First-principles data

formula; case; method; remark; result
decomposition of adsorbed MoO2Cl2 to adsorbed MoO2Cl and adsorbed Cl on the silicon-terminated (10-11) face of hexagonal MoSi2; -; RPBE//rev-vdW-DF2; -; "E_TS − E_IS, with the adsorbed reactant as initial state 0.28 eV; E_TS relative to the gas-phase reactant -1.30 eV"
the reaction Al(N(CH3)2)F2* → Al(N(CH3)2)F* + F* on Al-terminated Al3Ti(110); -; r²SCAN+rVV10//rev-vdW-DF2; the same calculation in rev-vdW-DF2 missed its lab check; "E_TS − E_IS, with the adsorbed reactant as initial state 0.73 eV; E_TS relative to the gas-phase reactant -2.02 eV"
reaction NiCp2* → Ni(Cp)* + (Cp)* on Ni/Si-terminated NiSi(111); -; optB88-vdW//rev-vdW-DF2; "the same calculation in rev-vdW-DF2 missed its lab check; the saddle has no imaginary mode on a rigid slab; the saddle is mainly another motion than the bond's breaking"; "E_TS − E_IS, with the adsorbed reactant as initial state 1.35 eV; E_TS relative to the gas-phase reactant -0.56 eV"
N2H4* → NH2NH* + H* on Mo(321); -; r²SCAN+rVV10//rev-vdW-DF2; the same calculation in rev-vdW-DF2 missed its lab check; "E_TS − E_IS, with the adsorbed reactant as initial state 0.65 eV; E_TS relative to the gas-phase reactant -1.41 eV"
CH2CH* dissociation into CH2* and CH* on the Al/Ni-terminated NiAl(110) surface; -; optB88-vdW//rev-vdW-DF2; the same calculation in rev-vdW-DF2 missed its lab check; E_TS − E_IS, with the adsorbed reactant as initial state 1.18 eV
Rh(111): O2* → 2 O*; -; r²SCAN+rVV10//rev-vdW-DF2; "the same calculation in rev-vdW-DF2 missed its lab check; the slab's lower magnetic state isn't used"; "E_TS − E_IS, with the adsorbed reactant as initial state 0.15 eV; E_TS relative to the gas-phase reactant -1.56 eV"
dissociation step Mo(NH3)(CO)4(ad) → Mo(NH3)(CO)3(ad) + CO(ad) on β-Mo2N(001) with mixed Mo/N termination; -; r²SCAN+rVV10//rev-vdW-DF2; "the same calculation in rev-vdW-DF2 missed its lab check; only an estimate, as no saddle converged"; E_TS − E_IS, with the adsorbed reactant as initial state 0.40 eV
Ru(acac)3 → Ru(CH3C(O)CHC(CH2)O)(acac)2 + H (reactant and products adsorbed on Ru(10-11)); acac: acetylacetonate; RPBE//rev-vdW-DF2; "close to its periodic image, so may depend on the cell's size; the barrier may be far too high, as the path may not begin at the reactant's lowest pose"; E_TS − E_IS, with the adsorbed reactant as initial state 0.34 eV
the reaction MoOCl4* → MoOCl3* + Cl* on Si-terminated Mo3Si(110); -; RPBE//rev-vdW-DF2; -; "E_TS − E_IS, with the adsorbed reactant as initial state 0.01 eV; E_TS relative to the gas-phase reactant -1.62 eV"
reaction Ni(tmeda)* → Ni(CH3N(CH3)CH2CHN(CH3)CH3)* + H* on Si-terminated NiSi2(111); tmeda: tetramethylethylenediamine; RPBE//rev-vdW-DF2; -; E_TS − E_IS, with the adsorbed reactant as initial state 1.09 eV
the reaction CH2NH2* → CH2NH* + H* on Co/Si-terminated CoSi2(110); -; r²SCAN+rVV10//rev-vdW-DF2; the same calculation in rev-vdW-DF2 missed its lab check; E_TS − E_IS, with the adsorbed reactant as initial state 0.87 eV
reaction SiN(CH3)2* → N(CH3)2* + Si* on Si-terminated C54-TiSi2(111); -; optB88-vdW//rev-vdW-DF2; "the same calculation in rev-vdW-DF2 missed its lab check; the surface itself rearranges"; E_TS − E_IS, with the adsorbed reactant as initial state 0.38 eV
the reaction SiHCl2* → SiCl2* + H* on Si/Ti-terminated Ti5Si3(0001); -; rev-vdW-DF2; "this method missed its lab check; the program warned about an electronic state"; E_TS − E_IS, with the adsorbed reactant as initial state 0.27 eV
CH2CHC(ads) → CHCHC(ads) + H(ads) on Al-terminated γ-TiAl(110); -; r²SCAN+rVV10//rev-vdW-DF2; "the same calculation in rev-vdW-DF2 missed its lab check; the slab's lower magnetic state isn't used"; E_TS − E_IS, with the adsorbed reactant as initial state 0.77 eV
H2(a) → 2 H(a) over Ir(111) predosed with Si to 16.5 atoms/nm²; surface cell area 1.03 nm²; r²SCAN+rVV10//rev-vdW-DF2; "the same calculation in rev-vdW-DF2 missed its lab check on clean surfaces' barriers; the surface itself rearranges; the layer has a lower arrangement that the search missed; the layer is metastable"; E_TS − E_IS, with the adsorbed reactant as initial state 0.69 eV
detachment of CH3CH(CH2)NC(CH3)NCH(CH3)CH3 from the Co adatom of Co(CH3CH(CH2)NC(CH3)NCH(CH3)CH3)* on Co(0001), with CH3CH(CH2)NC(CH3)NCH(CH3)CH3 remaining on the surface; -; rev-vdW-DF2; this method missed its lab check; E_TS − E_IS, with the adsorbed reactant as initial state 0.95 eV
Ta(NH2)Cl3* decomposition to TaCl3* and NH2* over the N-terminated (10-11) facet of epsilon-TaN; -; RPBE//rev-vdW-DF2; -; E_TS − E_IS, with the adsorbed reactant as initial state 0.39 eV
SiH3Cl* → SiH3* + Cl* on Cu(111); -; optB88-vdW//rev-vdW-DF2; the same calculation in rev-vdW-DF2 missed its lab check; "E_TS − E_IS, with the adsorbed reactant as initial state 0.32 eV; E_TS relative to the gas-phase reactant 0.05 eV"
CH2CC* → CH2* + C2* step on Si-terminated RhSi(011), MnP prototype, with b < a < c; -; r²SCAN+rVV10//rev-vdW-DF2; the same calculation in rev-vdW-DF2 missed its lab check; E_TS − E_IS, with the adsorbed reactant as initial state 1.39 eV
CH2NCH* ⟶ CH2NC* + H* at the Si-terminated (011) facet of IrSi (lattice constants b < a < c); -; rev-vdW-DF2; this method missed its lab check; E_TS − E_IS, with the adsorbed reactant as initial state 0.73 eV
CH3CH(CH2)NCHCNC(CH2)CH2* → CH3CH(CH2)NCHCNCCH2* + CH2* reaction on nickel-terminated δ-Ni2Si(100) (axes b < a < c); -; RPBE//rev-vdW-DF2; -; E_TS − E_IS, with the adsorbed reactant as initial state 1.32 eV
SiHF(ads) → SiF(ads) + H(ads) on Si-terminated tetragonal WSi2(112); -; rev-vdW-DF2; "this method missed its lab check; the surface itself rearranges; the barrier may be too low, as DFT didn't follow the whole path"; E_TS − E_IS, with the adsorbed reactant as initial state 0.63 eV
H atom transfer from adsorbed CH3CHCH2 to the Al-terminated θ-CuAl2(001) surface, leaving CH3CHCH*; -; r²SCAN+rVV10//rev-vdW-DF2; the same calculation in rev-vdW-DF2 missed its lab check; "E_TS − E_IS, with the adsorbed reactant as initial state 1.55 eV; E_TS relative to the gas-phase reactant 0.24 eV"
CH3C(CH3)CH3* → CH3C(CH2)CH3* + H* on Ru/Si-terminated RuSi(110) with the CsCl structure; -; r²SCAN+rVV10//rev-vdW-DF2; the same calculation in rev-vdW-DF2 missed its lab check; E_TS − E_IS, with the adsorbed reactant as initial state 0.55 eV